Within HSE06 + SOC, holes in CdCl2 (R-3m) is found to have a Seebeck coefficient at 900 K (doping 1e+18 per cm³) of 895 μV/K, a Seebeck coefficient at 900 K (doping 1e+19 per cm³) of 696 μV/K, a Seebeck coefficient at 900 K (doping 1e+20 per cm³) of 498 μV/K and a Seebeck coefficient at 900 K (doping 1e+21 per cm³) of 300 μV/K.
Within r2SCAN + SOC, p-type transport in tetragonal indium monotelluride (remark: The undoped crystal's own electrons and holes change the coefficient by 10 μV/K or more up to 10¹⁹ per cm³ at 300 K, up to 10²⁰ at 600 K and up to 10²⁰ at 900 K, and the second set's often at heavier doping and lower temperature too. Those values, of which some even have their sign reversed, hang on the overlap, and on giving electrons and holes the same relaxation time. r2SCAN can close a real gap. HSE06 gives these bands a gap of 0.15 eV) is found to have a Seebeck coefficient at 900 K (doping 1e+18 per cm³) of -70 μV/K, a Seebeck coefficient at 900 K (doping 1e+19 per cm³) of -57 μV/K and a Seebeck coefficient at 900 K (doping 1e+20 per cm³) of 49 μV/K.